DFT results

formula & space group & theory & remark & E_f [eV per atom] \\
\hline
HfN2Ti & C2/m & AM05 & doubtful: it includes the strain energy of another functional's geometry & -1.82 \\